DFT results

Q: What does r²SCAN+rVV10 give for TlScSe2 (R-3m)?
A: The frequency of the lowest-lying optic mode at the zone centre is 48 cm-1 and the highest Γ-point phonon frequency including LO–TO splitting is 296 cm-1.

Task: estimate the r²SCAN+rVV10 result for MgCdSi2As4 (P2221).
Answer: frequency of the lowest-lying optic mode at the zone centre 45 cm-1 and highest Γ-point phonon frequency including LO–TO splitting 422 cm-1

Task: estimate the r²SCAN+rVV10 result for Rb2AuICl6 (Cmmm).
Answer: frequency of the lowest-lying optic mode at the zone centre 10 cm-1 and highest Γ-point phonon frequency including LO–TO splitting 369 cm-1

Task: estimate the r²SCAN+rVV10 result for IrI2Cl (C2/m).
Answer: frequency of the lowest-lying optic mode at the zone centre 56 cm-1 and highest Γ-point phonon frequency including LO–TO splitting 289 cm-1

Q: What does r²SCAN+rVV10 give for LiSrP (P-6m2)?
A: The frequency of the lowest-lying optic mode at the zone centre is 136 cm-1, the highest Γ-point phonon frequency including LO–TO splitting is 469 cm-1 and the average frequency of the IR-active modes is 150 cm-1.

Task: estimate the r2SCAN result for PdAu2O4 (I4_1/a).
Answer: frequency of the lowest-lying optic mode at the zone centre 108 cm-1 and highest Γ-point phonon frequency without LO–TO splitting 628 cm-1

Q: What does r²SCAN+rVV10 give for LiSrSb (Pnma)?
A: The frequency of the lowest-lying optic mode at the zone centre is 64 cm-1 and the highest Γ-point phonon frequency including LO–TO splitting is 349 cm-1.

Q: What does r²SCAN+D4 give for CuC4N3 (P2_1)?
A: The frequency of the lowest-lying optic mode at the zone centre is 37 cm-1 and the highest Γ-point phonon frequency including LO–TO splitting is 2280 cm-1.

Task: estimate the r²SCAN+rVV10 result for LiBI4 (I-4).
Answer: frequency of the lowest-lying optic mode at the zone centre 34 cm-1 and highest Γ-point phonon frequency including LO–TO splitting 526 cm-1

Q: What does r²SCAN+rVV10 give for NaAlTe2 (I4/mcm)?
A: The frequency of the lowest-lying optic mode at the zone centre is 62 cm-1 and the highest Γ-point phonon frequency including LO–TO splitting is 346 cm-1.

Task: estimate the r2SCAN result for Pd3BeH (P4/mmm).
Answer: frequency of the lowest-lying optic mode at the zone centre 81 cm-1 and highest Γ-point phonon frequency without LO–TO splitting 447 cm-1

Q: What does r²SCAN+rVV10 give for Na2GeBr4 (Fmm2)?
A: The frequency of the lowest-lying optic mode at the zone centre is 42 cm-1, the highest Γ-point phonon frequency including LO–TO splitting is 224 cm-1 and the average frequency of the IR-active modes is 93 cm-1.

Q: What does r²SCAN+rVV10 give for TlTaBr5Cl3 (P1)?
A: The frequency of the lowest-lying optic mode at the zone centre is 21 cm-1 and the highest Γ-point phonon frequency including LO–TO splitting is 367 cm-1.

Q: What does r²SCAN+rVV10 give for BiSbSe2I2 (P2_1/m)?
A: The frequency of the lowest-lying optic mode at the zone centre is 23 cm-1, the highest Γ-point phonon frequency including LO–TO splitting is 219 cm-1 and the average frequency of the IR-active modes is 36 cm-1.

Q: What does r²SCAN+rVV10 give for PbIF (Pnma)?
A: The frequency of the lowest-lying optic mode at the zone centre is 34 cm-1, the highest Γ-point phonon frequency including LO–TO splitting is 330 cm-1 and the average frequency of the IR-active modes is 61 cm-1.

Task: estimate the r²SCAN+rVV10 result for ZnAl2SiP4 (Pc).
Answer: frequency of the lowest-lying optic mode at the zone centre 86 cm-1 and highest Γ-point phonon frequency including LO–TO splitting 518 cm-1

Task: estimate the r²SCAN+rVV10 result for K2NiF6 (Fm-3m).
Answer: frequency of the lowest-lying optic mode at the zone centre 98 cm-1 and highest Γ-point phonon frequency including LO–TO splitting 691 cm-1

Q: What does r²SCAN+rVV10 give for NaSn4(PO4)3 (R3c)?
A: The frequency of the lowest-lying optic mode at the zone centre is 24 cm-1, the highest Γ-point phonon frequency including LO–TO splitting is 1120 cm-1 and the average frequency of the IR-active modes is 97 cm-1.

Task: estimate the r²SCAN+rVV10 result for CdGe2S4 (I-4).
Answer: frequency of the lowest-lying optic mode at the zone centre -38 cm-1 and highest Γ-point phonon frequency including LO–TO splitting 406 cm-1

Q: What does r2SCAN give for YRu4P12 (Im-3)?
A: The frequency of the lowest-lying optic mode at the zone centre is 62 cm-1 and the highest Γ-point phonon frequency without LO–TO splitting is 425 cm-1.

Q: What does r²SCAN+rVV10 give for BiB3S6 (P-6c2)?
A: The frequency of the lowest-lying optic mode at the zone centre is 7 cm-1 and the highest Γ-point phonon frequency including LO–TO splitting is 989 cm-1.

Q: What does r2SCAN give for LaSb2 (Cmcm)?
A: The frequency of the lowest-lying optic mode at the zone centre is -98 cm-1 and the highest Γ-point phonon frequency without LO–TO splitting is 146 cm-1.

Task: estimate the r²SCAN+rVV10 result for AgScS2 (C222_1).
Answer: frequency of the lowest-lying optic mode at the zone centre 26 cm-1 and highest Γ-point phonon frequency including LO–TO splitting 381 cm-1

Q: What does r2SCAN give for CaBi (P6_3/mmc)?
A: The frequency of the lowest-lying optic mode at the zone centre is 63 cm-1 and the highest Γ-point phonon frequency without LO–TO splitting is 173 cm-1.

Q: What does r²SCAN+rVV10 give for NaCa(BF4)3 (P312)?
A: The frequency of the lowest-lying optic mode at the zone centre is 20 cm-1 and the highest Γ-point phonon frequency including LO–TO splitting is 1210 cm-1.

Task: estimate the r²SCAN+rVV10 result for LuCuTe2 (P3m1).
Answer: frequency of the lowest-lying optic mode at the zone centre 67 cm-1 and highest vibrational frequency 182 cm-1

Q: What does r²SCAN+rVV10 give for LiBr3·H2O (Cm)?
A: The frequency of the lowest-lying optic mode at the zone centre is 41 cm-1 and the highest Γ-point phonon frequency including LO–TO splitting is 3740 cm-1.

Q: What does r2SCAN give for Mg2In (Pnma)?
A: The frequency of the lowest-lying optic mode at the zone centre is 41 cm-1 and the highest Γ-point phonon frequency without LO–TO splitting is 243 cm-1.

Task: estimate the r²SCAN+rVV10 result for rhombohedral BiI3 (R-3).
Answer: frequency of the lowest-lying optic mode at the zone centre 36 cm-1, highest Γ-point phonon frequency including LO–TO splitting 151 cm-1 and average frequency of the IR-active modes 81 cm-1

Q: What does r²SCAN+D4 give for rhombohedral Bi2Se3 (R-3m)?
A: The frequency of the lowest-lying optic mode at the zone centre is 39 cm-1 and the highest Γ-point phonon frequency including LO–TO splitting is 183 cm-1.

Task: estimate the r²SCAN+rVV10 result for NaPb2Br5 (I4/mcm).
Answer: frequency of the lowest-lying optic mode at the zone centre -38 cm-1 and highest Γ-point phonon frequency including LO–TO splitting 158 cm-1

Q: What does r²SCAN+rVV10 give for NaAlS2 (C2/c)?
A: The frequency of the lowest-lying optic mode at the zone centre is -27 cm-1 and the highest Γ-point phonon frequency including LO–TO splitting is 532 cm-1.